Relaxed structures from a DFT study of interstitial O near the interface of SiO2 on 4H-SiC(1-100)

They can include metastable forms and reference structures, such as a clean host or a free molecule. Learned potentials proposed many of the starting structures, and made any amorphous part.

A periodic cell (C80H4O70Si112), relaxed in r2SCAN:
266
Lattice="12.3112 0 0 0 10.0772 0 -0.1149 0.7693 25.09" pbc="T T T"
C 4.596 7.151 0.13
Si 7.626 5.145 0.151
Si 4.526 5.258 0.154
C 7.769 7.047 0.17
C 1.497 7.162 0.225
H 3.038 10.013 0.151
Si 10.76 5.125 0.346
Si 1.486 5.274 0.308
C 10.759 7.005 0.354
Si 6.034 2.644 0.868
Si 9.269 2.665 1.003
C 6.076 4.555 0.999
Si 6.155 7.737 1.009
Si 0.001 2.631 1.148
Si 3.033 2.767 1.121
C 9.151 4.515 1.111
Si 3.062 7.749 1.11
C 6.144 9.603 1.065
C 9.228 9.614 1.093
C -0.002 4.519 1.174
C 3.041 4.66 1.181
Si 9.231 7.732 1.157
Si 12.291 7.747 1.167
C 3.051 9.617 1.177
C 12.25 9.624 1.176
C 7.648 1.937 1.519
Si 7.668 0.113 1.945
Si 1.511 0.184 2.03
Si 4.61 0.191 1.982
C 1.54 2.076 2.033
C 4.597 2.089 1.962
C 10.731 2.073 2.042
Si 10.726 0.175 2.058
O 7.407 2.808 2.594
C 6.156 7.119 2.826
Si 6.134 5.204 2.868
Si 9.176 5.211 2.925
Si 12.291 5.203 2.944
Si 3.06 5.252 2.94
C 3.064 7.143 2.908
C 9.212 7.12 2.925
C 12.291 7.106 2.934
Si 1.523 2.714 3.812
Si 4.609 2.721 3.776
Si 10.735 2.722 3.81
C 1.522 4.605 3.839
C 4.604 4.607 3.799
C 10.732 4.604 3.814
Si 10.748 7.747 3.821
Si 1.522 7.755 3.815
Si 4.618 7.765 3.766
Si 7.667 7.764 3.787
C 1.508 9.642 3.814
C 10.733 9.642 3.833
C 4.614 9.662 3.784
C 7.67 9.685 3.779
C 7.658 4.738 3.934
Si 7.646 2.884 4.16
Si 3.061 0.201 4.684
Si 6.136 0.224 4.699
Si 9.2 0.216 4.712
Si 12.283 0.201 4.707
C 3.065 2.096 4.687
C 12.278 2.099 4.699
C 6.095 2.111 4.788
C 9.218 2.117 4.761
Si 1.512 5.245 5.613
Si 4.601 5.25 5.583
Si 10.738 5.251 5.6
C 1.517 7.139 5.603
C 4.609 7.149 5.564
C 10.745 7.144 5.603
C 7.672 7.212 5.607
Si 7.664 5.34 5.662
Si 3.048 2.728 6.467
Si 6.101 2.741 6.532
Si 9.228 2.745 6.542
Si 12.279 2.732 6.479
C 3.06 4.619 6.494
C 6.122 4.636 6.501
C 9.211 4.64 6.514
C 12.272 4.621 6.497
Si -0.028 7.766 6.496
Si 3.065 7.764 6.476
Si 6.131 7.794 6.483
Si 9.216 7.795 6.497
C -0.03 9.655 6.49
C 3.054 9.655 6.472
C 6.133 9.672 6.479
C 9.216 9.677 6.495
C 1.5 2.105 7.355
C 4.569 2.108 7.368
C 7.668 2.116 7.383
C 10.765 2.12 7.419
Si 1.51 10.286 7.368
Si 4.588 10.291 7.36
Si 7.673 10.298 7.377
Si 10.756 10.299 7.395
Si 3.057 5.248 8.285
Si 6.118 5.261 8.263
Si 9.216 5.265 8.289
Si 12.264 5.251 8.286
C -0.036 7.145 8.286
C 3.065 7.143 8.268
C 6.144 7.152 8.254
C 9.214 7.158 8.275
Si 1.488 2.723 9.132
Si 4.583 2.734 9.112
C 7.658 4.629 9.12
C 4.597 9.644 9.128
Si 7.666 2.741 9.151
Si 10.759 2.743 9.208
C 1.492 4.613 9.154
C 4.604 4.622 9.189
C 10.734 4.635 9.229
Si 1.516 7.768 9.153
Si 4.621 7.76 9.15
Si 7.677 7.78 9.161
Si 10.735 7.778 9.19
C 1.503 9.656 9.154
C 7.682 9.665 9.151
C 10.758 9.667 9.177
C 3.044 2.072 9.935
C 6.108 2.099 9.979
C 9.201 2.109 10.041
Si 3.059 10.252 10.016
Si 6.129 10.291 10.005
C -0.01 2.124 10.123
Si -0.02 10.297 10.089
Si 9.218 10.302 10.056
Si 1.485 5.258 10.926
Si 7.649 5.263 10.867
C 4.664 7.138 10.938
C 1.52 7.15 10.935
C 7.682 7.161 10.945
Si 4.645 5.245 11
Si 10.722 5.284 11.036
C 10.715 7.177 11
Si 3.031 2.722 11.631
Si 6.066 2.7 11.734
Si 9.212 2.71 11.816
C 3.031 4.61 11.761
C 9.123 4.588 11.796
Si 3.11 7.72 11.784
Si -0.027 7.788 11.817
Si 6.173 7.825 11.839
C 3.072 9.591 11.801
C 6.138 9.698 11.773
C 9.221 9.718 11.845
Si -0.013 2.777 11.944
C 6.207 4.574 11.877
C -0.041 4.673 11.94
Si 9.178 7.842 11.882
C -0.018 9.65 11.886
C 4.513 2.111 12.606
C 7.604 2.136 12.649
C 1.61 2.07 12.669
C 10.737 2.108 12.734
Si 1.567 10.243 12.698
Si 4.59 10.297 12.663
Si 7.649 10.347 12.688
Si 10.762 10.311 12.799
O 8.698 4.962 13.171
O 3.28 6.946 13.238
O 12.243 7.127 13.32
Si 7.154 4.466 13.542
Si 2.988 5.355 13.468
O 6.382 7.506 13.466
O 8.976 7.577 13.512
Si 0.083 5.529 13.626
H 10.673 2.494 13.761
O 7.306 2.852 13.904
O 2.119 2.54 13.971
Si 3.764 2.79 14.143
H 4.624 9.835 14.066
O 1.562 5.269 14.213
O 1.716 9.732 14.229
O 7.61 9.727 14.201
O 4.003 4.419 14.341
Si 7.656 8.096 14.343
O 10.817 9.827 14.366
O 11.376 5.105 14.804
O 6.646 5.134 14.887
O 4.203 2.078 15.499
O 2.793 7.745 15.729
Si 1.753 8.998 15.666
O 7.649 7.796 15.932
Si 11.183 9.397 15.89
O 0.231 8.505 15.954
O 11.026 3.084 16.43
Si 11.328 4.676 16.363
Si 6.1 5.161 16.404
O 5.068 6.411 16.468
O 9.951 8.66 16.601
O 11.518 0.601 16.797
Si 3.976 7.527 16.829
O 2.266 10.089 16.764
Si 4.19 2.834 16.931
O 5.478 3.781 16.977
O 2.947 3.859 17.084
O 0.439 4.926 17.136
O 10.109 5.429 17.088
O 4.613 9.025 17.104
Si 8.505 8.327 17.243
O 7.404 5.265 17.303
Si 11.697 2.025 17.456
O 0.934 2.417 17.706
Si 3.572 10.142 17.737
Si 1.526 3.923 17.83
O 4.153 1.568 17.949
Si 8.795 5.512 18.03
O 7.758 9.606 17.959
O 3.219 7.097 18.202
O 8.687 7.126 18.354
O 11.023 2.136 18.913
O 8.899 4.331 19.158
O 3.174 9.576 19.206
O 1.807 4.324 19.368
Si 8.011 10.165 19.495
Si 3.325 7.99 19.552
O 9.59 9.763 19.598
O 7.881 1.746 19.775
O 4.822 7.739 20.102
Si 8.562 3.201 20.311
O 11.698 8.12 20.307
Si 11.283 2.125 20.513
O 2.089 7.564 20.476
O 7.015 9.268 20.475
Si 10.682 9.339 20.71
Si 1.198 4.313 20.864
O 0.198 3.05 20.998
Si 6.118 7.994 21.032
O 11.556 10.679 21.002
O 9.903 2.731 21.096
O 0.376 5.706 21.059
Si 0.604 7.313 21.057
O 6.961 6.608 21.165
O 7.785 4.121 21.432
O 2.425 4.114 21.936
O 9.689 8.938 21.914
Si 7.811 5.6 22.128
O 9.245 6.388 22.326
O 5.49 8.168 22.509
O 0.587 7.887 22.556
Si 9.383 7.856 23.04
O 2.94 8.86 23.063
Si 2.729 4.481 23.481
Si 1.415 8.75 23.622
Si 4.476 8.818 23.562
O 4.994 10.37 23.607
O 4.085 5.384 23.74
O 7.317 5.431 23.678
O 0.836 10.286 23.678
O 10.563 0.763 23.823
O 7.66 0.954 23.825
O 1.453 5.409 23.895
O 8.006 8.235 23.868
H 10.702 5.456 24.032
O 10.658 8.073 24.022
Si 6.131 1.073 24.441
Si 12.024 1.004 24.538
Si 9.137 1.176 24.499
O 5.703 2.656 24.502
O 9.334 2.806 24.599
O 2.826 3.244 24.567
O -0.069 2.625 24.759

A periodic cell (C80H4O70Si112, charge -2), relaxed in r2SCAN:
266
Lattice="12.3112 0 0 0 10.0772 0 -0.1149 0.7693 25.09" pbc="T T T"
Si 4.518 5.247 0.14
C 7.795 7.094 0.065
C 1.5 7.174 0.238
C 4.611 7.174 0.157
H 3.048 10.026 0.183
Si 10.811 5.12 0.295
Si 7.634 5.196 0.256
Si 1.48 5.281 0.325
C 10.764 7.023 0.365
C 5.973 4.486 0.926
C 9.287 4.452 1
Si 6.079 2.681 1.097
Si 3.038 2.786 1.127
Si 6.188 7.749 1.069
Si 3.071 7.752 1.134
Si 12.3 2.649 1.17
Si 9.219 2.677 1.185
C 0.015 4.531 1.186
C 3.027 4.676 1.177
Si 9.216 7.735 1.185
Si 12.286 7.752 1.184
C 3.05 9.621 1.204
C 6.172 9.643 1.165
C 9.208 9.64 1.182
C 12.247 9.63 1.2
O 7.633 5.766 1.918
Si 1.508 0.194 2.046
Si 4.599 0.199 2.03
C 1.538 2.084 2.036
C 4.55 2.085 2.007
Si 7.674 0.195 2.085
Si 10.732 0.18 2.103
C 7.643 2.093 2.051
C 10.759 2.062 2.079
Si 9.059 5.249 2.801
Si 6.222 5.26 2.788
Si 3.068 5.252 2.946
C 3.045 7.144 2.927
C 12.292 7.106 2.948
C 6.069 7.191 2.919
Si 12.264 5.199 2.955
C 9.257 7.165 2.98
Si 1.517 2.722 3.817
Si 4.582 2.735 3.788
Si 7.656 2.702 3.832
Si 10.736 2.73 3.826
C 1.515 4.607 3.841
C 4.605 4.613 3.792
C 10.71 4.604 3.804
Si 1.512 7.749 3.82
Si 7.659 7.743 3.804
Si 4.574 7.786 3.808
Si 10.763 7.753 3.845
C 1.502 9.642 3.832
C 4.576 9.665 3.826
C 7.652 4.529 3.909
C 7.671 9.639 3.856
C 10.754 9.636 3.87
Si 3.044 0.208 4.702
Si 6.12 0.194 4.705
Si 9.211 0.187 4.731
Si 12.285 0.204 4.722
C 3.044 2.098 4.707
C 6.108 2.075 4.697
C 9.212 2.071 4.726
C 12.286 2.096 4.716
Si 1.506 5.229 5.609
Si 4.596 5.23 5.556
Si 7.664 5.21 5.601
Si 10.729 5.226 5.568
C 1.51 7.127 5.617
C 4.585 7.132 5.596
C 7.668 7.115 5.604
C 10.752 7.121 5.624
Si 6.122 2.713 6.45
Si 3.043 2.718 6.467
Si 9.211 2.713 6.484
Si 12.276 2.719 6.479
C 3.054 4.605 6.502
C 6.111 4.598 6.488
C 9.216 4.6 6.51
C 12.267 4.605 6.504
Si 3.055 7.747 6.487
Si 6.134 7.744 6.469
Si 9.205 7.742 6.485
Si 12.279 7.746 6.502
C -0.029 9.637 6.508
C 3.043 9.639 6.491
C 6.13 9.633 6.49
C 9.214 9.632 6.513
C 4.587 2.083 7.336
C 1.496 2.088 7.368
C 7.663 2.085 7.359
C 10.751 2.093 7.406
Si 1.505 10.271 7.375
Si 4.588 10.265 7.352
Si 7.67 10.267 7.366
Si 10.75 10.271 7.393
Si 6.117 5.228 8.236
Si 3.053 5.228 8.278
Si 9.213 5.231 8.266
Si 12.26 5.231 8.277
C -0.037 7.125 8.302
C 3.057 7.124 8.286
C 6.141 7.121 8.258
C 9.211 7.125 8.281
Si 1.486 2.704 9.127
Si 4.592 2.71 9.079
Si 7.662 2.713 9.117
C 7.654 4.6 9.11
Si 4.62 7.736 9.145
C 4.594 9.621 9.132
Si 10.75 2.719 9.185
C 1.488 4.594 9.16
C 4.604 4.598 9.183
C 10.729 4.61 9.227
Si 1.511 7.748 9.159
Si 7.674 7.751 9.152
Si 10.729 7.753 9.185
C 1.499 9.635 9.167
C 7.678 9.638 9.153
C 10.755 9.643 9.186
C 3.051 2.052 9.923
C 6.108 2.075 9.968
C 9.194 2.084 10.031
Si 3.059 10.232 10.01
Si 6.128 10.268 9.996
Si 9.214 10.278 10.047
C -0.016 2.103 10.12
Si -0.025 10.276 10.085
Si 7.647 5.238 10.848
Si 1.482 5.24 10.919
C 1.517 7.131 10.946
C 4.662 7.117 10.942
C 7.679 7.137 10.949
Si 4.644 5.223 10.984
Si 10.718 5.262 11.022
C 10.711 7.155 11.007
Si 3.033 2.704 11.614
Si 6.067 2.68 11.713
Si 9.207 2.69 11.796
C 3.03 4.591 11.757
C 9.12 4.567 11.786
Si 3.108 7.7 11.783
Si -0.031 7.768 11.816
Si 6.172 7.804 11.836
C 3.072 9.572 11.805
C 6.136 9.679 11.772
C 9.218 9.697 11.847
Si -0.017 2.759 11.929
C 6.205 4.553 11.87
C -0.046 4.654 11.938
Si 9.174 7.819 11.88
C -0.022 9.631 11.892
C 4.514 2.094 12.598
C 7.601 2.119 12.64
C 1.609 2.054 12.656
C 10.732 2.092 12.725
Si 1.565 10.227 12.69
Si 4.59 10.28 12.657
Si 7.647 10.331 12.678
Si 10.758 10.295 12.792
O 8.697 4.944 13.164
O 3.277 6.929 13.244
O 12.243 7.112 13.326
Si 7.152 4.449 13.526
Si 2.985 5.337 13.457
O 6.379 7.498 13.473
O 8.973 7.566 13.52
Si 0.081 5.512 13.615
H 10.662 2.481 13.75
O 7.307 2.837 13.898
O 2.121 2.522 13.962
Si 3.765 2.776 14.126
H 4.624 9.828 14.065
O 1.559 5.249 14.209
O 1.713 9.729 14.23
O 7.608 9.724 14.2
O 4 4.405 14.337
Si 7.653 8.093 14.342
O 10.816 9.83 14.37
O 11.374 5.1 14.8
O 6.649 5.12 14.876
O 4.204 2.078 15.493
O 2.787 7.748 15.741
Si 1.752 9.004 15.667
O 7.646 7.81 15.938
Si 11.18 9.408 15.894
O 0.23 8.517 15.967
O 11.018 3.092 16.429
Si 11.321 4.683 16.359
Si 6.102 5.169 16.39
O 5.07 6.421 16.45
O 9.952 8.667 16.604
O 11.511 0.613 16.803
Si 3.983 7.538 16.83
O 2.268 10.1 16.76
Si 4.185 2.845 16.918
O 5.472 3.794 16.969
O 2.939 3.865 17.073
O 0.433 4.933 17.134
O 10.103 5.444 17.079
O 4.617 9.04 17.086
Si 8.503 8.346 17.249
O 7.403 5.279 17.293
Si 11.688 2.039 17.462
O 0.929 2.427 17.703
Si 3.578 10.154 17.729
Si 1.522 3.933 17.831
O 4.154 1.583 17.94
Si 8.792 5.526 18.03
O 7.772 9.63 17.967
O 3.249 7.112 18.213
O 8.684 7.138 18.352
O 11.015 2.171 18.912
O 8.901 4.345 19.147
O 3.187 9.593 19.197
O 1.814 4.341 19.36
Si 8.037 10.194 19.51
Si 3.363 8.012 19.566
O 9.621 9.797 19.583
O 7.895 1.777 19.778
O 4.867 7.784 20.087
Si 8.555 3.243 20.333
O 11.761 8.179 20.278
Si 11.279 2.166 20.517
O 2.134 7.587 20.492
O 7.044 9.305 20.483
Si 10.719 9.373 20.7
Si 1.202 4.353 20.864
O 11.578 0.647 20.99
O 0.189 3.102 20.979
O 0.391 5.754 21.029
O 9.903 2.77 21.101
Si 0.637 7.358 21.065
Si 6.133 8.046 21.072
O 6.952 6.656 21.206
O 7.78 4.177 21.424
O 2.414 4.138 21.933
O 9.745 8.957 21.892
Si 7.802 5.645 22.192
O 9.252 6.429 22.317
O 5.451 8.296 22.499
O 0.612 7.921 22.558
Si 9.385 7.899 23.038
O 2.935 8.95 23.109
Si 2.711 4.517 23.489
Si 4.474 8.891 23.626
O 4.024 5.47 23.688
O 7.311 5.471 23.704
Si 1.41 8.787 23.659
O 0.779 10.304 23.688
O 4.985 10.449 23.721
O 7.993 8.326 23.78
O 10.509 0.836 23.879
O 7.652 0.869 23.852
O 1.413 5.407 23.903
H 10.889 5.571 23.958
O 10.64 8.137 24.037
Si 11.985 1.028 24.577
Si 6.179 1.078 24.558
Si 9.077 1.161 24.6
O 2.858 3.27 24.558
O 5.942 2.676 24.721
O -0.09 2.647 24.772
O 9.096 2.772 24.787

A periodic cell (C80H4O70Si112, charge +2), relaxed in r2SCAN:
266
Lattice="12.3112 0 0 0 10.0772 0 -0.1149 0.7693 25.09" pbc="T T T"
C 7.837 6.957 0.089
C 4.64 7.133 0.14
C 1.498 7.158 0.234
H 3.065 10.019 0.169
Si 10.736 5.092 0.345
Si 1.472 5.263 0.307
C 10.741 6.99 0.329
C 6.072 4.375 0.503
Si 6.099 2.585 1.036
Si 3.043 2.779 1.094
C 9.134 4.515 1.129
Si 3.077 7.745 1.134
Si 12.304 2.638 1.162
Si 9.184 2.668 1.229
C 12.296 4.529 1.19
C 3.072 4.668 1.154
Si 6.154 7.676 1.15
Si 9.206 7.766 1.223
Si 12.301 7.767 1.194
C 3.067 9.616 1.192
C 6.196 9.579 1.172
C 9.207 9.637 1.183
C 12.251 9.633 1.195
O 6.206 5.27 1.623
Si 1.52 0.193 2.046
Si 4.608 0.188 2.032
C 1.548 2.087 2.027
C 4.572 2.1 1.992
Si 7.67 0.179 2.108
Si 10.741 0.182 2.109
C 7.623 2.086 2.07
C 10.749 2.073 2.078
Si 9.163 5.217 2.924
Si 3.079 5.265 2.933
C 12.287 7.106 2.945
C 3.079 7.152 2.929
Si 12.285 5.205 2.958
C 9.197 7.117 2.952
C 6.157 7.227 3.032
Si 6.136 5.365 3.229
Si 1.528 2.721 3.816
Si 4.591 2.72 3.804
Si 7.652 2.717 3.849
Si 10.75 2.715 3.842
C 1.532 4.611 3.834
C 10.726 4.604 3.823
Si 1.526 7.757 3.836
C 1.515 9.645 3.828
C 4.596 9.683 3.831
C 4.581 4.615 3.876
C 7.678 4.608 3.905
Si 10.757 7.745 3.857
Si 4.587 7.813 3.859
Si 7.688 7.802 3.895
C 10.748 9.63 3.866
C 7.698 9.668 3.879
Si -0.017 0.198 4.736
Si 3.049 0.215 4.721
Si 6.133 0.214 4.737
C -0.016 2.096 4.715
C 3.055 2.106 4.709
C 6.12 2.101 4.714
C 9.213 2.103 4.732
Si 9.227 0.214 4.763
Si 1.516 5.24 5.623
Si 10.745 5.237 5.614
C 1.521 7.134 5.617
C 4.596 7.144 5.623
C 7.693 7.139 5.644
C 10.753 7.128 5.624
Si 4.573 5.245 5.653
Si 7.699 5.243 5.671
Si -0.024 2.721 6.496
Si 3.049 2.722 6.49
Si 6.133 2.726 6.487
Si 9.223 2.722 6.516
C 3.047 4.61 6.532
C 6.13 4.616 6.507
C 9.233 4.609 6.535
C 12.28 4.61 6.507
Si -0.021 7.757 6.52
Si 3.057 7.763 6.518
Si 6.141 7.767 6.515
Si 9.228 7.766 6.533
C -0.019 9.644 6.51
C 3.054 9.652 6.497
C 6.142 9.652 6.503
C 9.229 9.653 6.527
C 1.505 2.094 7.374
C 4.596 2.097 7.35
C 7.675 2.1 7.375
C 10.764 2.102 7.414
Si 1.514 10.279 7.398
Si 4.595 10.279 7.381
Si 7.683 10.284 7.397
Si 10.765 10.282 7.42
Si -0.038 5.242 8.299
Si 3.056 5.241 8.314
Si 6.131 5.245 8.276
Si 9.227 5.247 8.305
C -0.027 7.133 8.303
C 3.067 7.134 8.297
C 6.155 7.135 8.277
C 9.227 7.138 8.3
Si 1.496 2.713 9.147
Si 4.6 2.723 9.106
Si 7.674 2.726 9.147
C 7.669 4.612 9.134
C 4.607 9.634 9.145
Si 10.767 2.728 9.205
C 1.497 4.601 9.172
C 4.616 4.611 9.197
C 10.742 4.617 9.241
Si 1.52 7.759 9.181
Si 4.628 7.75 9.173
Si 7.687 7.767 9.181
Si 10.745 7.763 9.212
C 1.512 9.645 9.174
C 7.691 9.652 9.167
C 10.77 9.652 9.196
C 3.06 2.062 9.939
C 6.121 2.087 9.985
C 9.209 2.094 10.045
Si 3.068 10.243 10.036
Si 6.139 10.28 10.024
C -0.003 2.108 10.13
Si -0.011 10.283 10.108
Si 9.229 10.286 10.071
Si 1.496 5.25 10.937
Si 7.657 5.256 10.879
Si 4.653 5.238 11.013
Si 10.738 5.27 11.044
C 1.528 7.139 10.953
C 4.674 7.131 10.955
C 7.691 7.149 10.959
C 10.725 7.159 11.015
Si 3.045 2.719 11.637
Si 6.069 2.695 11.735
Si 9.233 2.695 11.813
C 3.043 4.603 11.771
C 9.124 4.573 11.821
Si 3.116 7.712 11.805
Si -0.017 7.775 11.836
C 3.084 9.584 11.816
C 6.149 9.691 11.791
Si -0.003 2.767 11.943
C 6.218 4.563 11.892
C -0.027 4.656 11.938
Si 6.184 7.813 11.858
Si 9.189 7.825 11.898
C -0.008 9.636 11.895
C 9.232 9.703 11.855
C 4.525 2.103 12.616
C 1.626 2.057 12.681
C 7.611 2.123 12.675
C 10.746 2.088 12.743
Si 1.572 10.227 12.718
Si 4.599 10.288 12.686
Si 7.666 10.325 12.713
Si 10.774 10.29 12.809
O 8.713 4.938 13.187
O 3.293 6.939 13.254
O -0.053 7.112 13.331
Si 3.001 5.349 13.485
O 6.394 7.483 13.477
O 8.986 7.551 13.52
Si 7.156 4.469 13.562
Si 0.098 5.512 13.619
H 10.681 2.48 13.769
O 7.346 2.841 13.9
O 2.13 2.526 13.973
H 4.633 9.83 14.089
Si 3.775 2.784 14.159
O 1.572 5.251 14.216
O 1.72 9.715 14.239
O 7.625 9.702 14.217
O 4.019 4.411 14.344
Si 7.668 8.07 14.359
O 10.819 9.792 14.358
O 11.362 5.046 14.738
O 6.651 5.109 14.913
O 4.217 2.074 15.51
O 2.793 7.741 15.748
Si 1.75 8.988 15.684
O 7.663 7.761 15.939
Si 11.192 9.383 15.888
O 0.231 8.481 15.957
Si 11.301 4.671 16.309
O 10.985 3.087 16.415
Si 6.083 5.166 16.431
O 5.061 6.422 16.471
O 9.956 8.667 16.602
O 11.545 0.609 16.747
O 2.251 10.096 16.767
Si 4.17 2.841 16.943
Si 3.973 7.535 16.855
O 5.456 3.79 16.999
O 2.92 3.862 17.049
O 10.074 5.479 16.951
O 0.409 4.94 17.078
O 4.599 9.037 17.131
Si 8.518 8.314 17.242
O 7.376 5.28 17.341
Si 11.675 2.028 17.425
O 0.899 2.445 17.704
Si 1.496 3.95 17.788
Si 3.55 10.155 17.75
O 7.752 9.59 17.934
O 4.122 1.583 17.965
Si 8.818 5.519 17.965
O 3.222 7.103 18.231
O 8.72 7.118 18.351
O 10.971 2.09 18.869
O 9.023 4.295 19.027
O 3.133 9.595 19.216
O 1.768 4.392 19.318
Si 8.001 10.186 19.448
Si 3.299 8.016 19.568
O 9.572 9.765 19.593
O 7.877 1.767 19.663
Si 8.591 3.198 20.173
O 4.787 7.792 20.151
O 11.673 8.141 20.333
Si 11.255 2.13 20.46
O 2.068 7.59 20.503
O 6.997 9.335 20.458
Si 10.682 9.385 20.694
Si 1.141 4.341 20.799
O 0.141 3.089 20.917
Si 6.112 8.063 21.017
O 11.576 10.706 20.979
O 9.868 2.71 21.052
O 0.339 5.733 21.058
O 6.984 6.695 21.109
Si 0.582 7.333 21.066
O 7.807 4.198 21.213
O 2.331 4.078 21.895
Si 7.926 5.653 21.914
O 9.724 9.076 21.964
O 9.347 6.499 22.105
O 5.546 8.236 22.532
O 0.573 7.891 22.585
Si 9.42 7.883 22.951
O 2.956 8.881 23.106
Si 2.623 4.472 23.419
O 7.611 5.388 23.479
O 3.9 5.495 23.556
Si 1.419 8.766 23.626
Si 4.503 8.846 23.583
O 0.807 10.291 23.696
O 4.992 10.399 23.709
O 7.688 0.794 23.853
O 10.524 0.851 23.901
O 1.338 5.346 23.919
O 8.062 8.199 23.878
H 10.653 5.466 24.014
O 10.611 8.107 24.063
Si 6.203 0.986 24.531
O 2.874 3.271 24.535
Si 12.015 1.031 24.56
Si 9.092 1.176 24.589
O 5.965 2.581 24.687
O -0.077 2.65 24.77
O 9.063 2.795 24.817
Si 7.588 5.809 25.033
Si 4.36 5.999 25.051
